Task: estimate the r²SCAN result for ScInTe₃(0001) in R3m.
Answer: specific surface energy 0.1 J m-2

Q: What does r²SCAN give for CeV₂O₅ in Cmcm?
A: The atomic volume is 11 Å³/atom.

Task: estimate the HSE result for Cd3SbBr2Cl in Pm.
Answer: theoretical band gap 1.4 eV

Q: What does r²SCAN give for Sr₉Pb₃O₂(011̄1) in P3̄m1 (remark: perhaps lowered by a distortion)?
A: The specific surface energy is 0.6 J m-2.

Task: estimate the Boltzmann equation in PET-MAD, on a structure that the potential relaxed and DFT didn't result for kesterite Ag₂ZnSiS₄ (temperature: 300).
Answer: mean phonon thermal conductivity κph at 300 K from the Peierls-Boltzmann equation with a learned interatomic potential 0.587 W m⁻¹ K⁻¹, BTE-calculated κ_latt in the direction of easiest heat flow at 300 K (ML interatomic potential) 0.62 W m⁻¹ K⁻¹, lowest principal lattice thermal conductivity (LTC) at 300 K from a phonon BTE calculation with a machine learning potential (MLP) 0.52 W m⁻¹ K⁻¹, ratio of maximum to minimum directional lattice thermal conductivity at 300 K from the Boltzmann transport equation with a machine learning interatomic potential 1.20, isotopically pure mean κL at 300 K (MLIP, BTE) 0.60 W m⁻¹ K⁻¹ and average phonon linewidth-to-frequency ratio at 300 K from the Boltzmann transport equation with a machine-learned interatomic potential 5.39 %

Q: What does r²SCAN+rVV10 give for In₄Se₃S in P6₃mc?
A: The K0 is 29 GPa.

Task: estimate the Boltzmann equation in r²SCAN+rVV10 result for In₃AlP₄ in I4̄2m (temperature: 300).
Answer: orientation-averaged phonon thermal conductivity at 300 K from r²SCAN Boltzmann transport calculations 35.17 W m⁻¹ K⁻¹, smallest principal value of the lattice thermal conductivity tensor at 300 K from the Boltzmann transport equation with r²SCAN 33.11 W m⁻¹ K⁻¹, highest-to-lowest directional ratio of lattice thermal conductivity κl at 300 K obtained by solving the BTE with r2SCAN force constants 1.09, ⟨Γ/ω⟩ (phonon BTE, r2SCAN, 300 K) 0.54 % and off-diagonal share of the lattice thermal conductivity at 300 K from r2SCAN Boltzmann transport 0.15 %

Task: estimate the r²SCAN result for Ga2SiO5 in Pnnm.
Answer: phonon mean free path at 50% cumulative lattice thermal conductivity at 300 K (BTE, r2SCAN) 52.9 nm, lattice contribution to the thermal conductivity at 300 K (directional average, single isotope per element, r2SCAN + BTE) 5.38 W m⁻¹ K⁻¹ and Γ_4ph/Γ_total of heat-carrying phonons at 300 K (r2SCAN, BTE) 12.9 %